Calculated properties

- RuFe3Cd4 (P4/mmm): DFT (PBEsol) crystal density 9.656 g/cc, average nearest-neighbor distance 2.722 Å, a-axis length 3.281 Å, unit cell dimension c 11.48 Å, mean distance between the cadmium site and the 14 closest atoms 2.906 Å